DFT results

CaS2 (Immm) / PBEsol+D3(BJ) (remark: doubtful: the gap is so narrow that the bands may be crossed or inverted) / calculated smallest direct gap 1.583 eV
Bi2AsSe2 (C2/m) / hybrid DFT (HSE06) / calculated band gap 0.45 eV